Computed values

According to r2SCAN meta-GGA, MgAuZn₂ [Cmcm, orthorhombic] has a DOS at the Fermi level of 0.30 per eV per atom.
According to r2SCAN meta-GGA, Y2VMoSi2C [Cm] has a G of 81.3 GPa, an E-modulus of 204 GPa, a Poisson's ratio of 0.25, a density of 5.43 g/cm³, a bulk modulus B of 138 GPa and a universal anisotropic index of 0.53.